DFT results

Q: What does r2SCAN+rVV10 with HSE06 band edges give for ScSb (100) deposited on Bi<sub>2</sub>Se<sub>3</sub>O<sub>10</sub> (11-1) (remark: this method failed a lab check: a barrier's change between two metals on one substrate)?
A: The electron barrier is 0.965 eV and the hole barrier is 3.73 eV.